Calculated properties

According to r2SCAN meta-GGA, HfNb6Mo5 [P3m1] has a r2SCAN electron-phonon resistivity at 300 K in the lowest-resistivity direction of 15.90 μΩ-cm, a ratio of the largest to the smallest principal resistivity calculated with r2SCAN of 1.20, a Ziman resistivity ρe-ph at T = 77 K (r²SCAN) of 2.39 μΩ-cm, a phonon-limited temperature coefficient of resistivity α (r2SCAN, 300 K) of 0.367 % per K, a τ_Drude (300 K, r2SCAN) of 7.6 fs and a r2SCAN plasma frequency of 6.17 eV.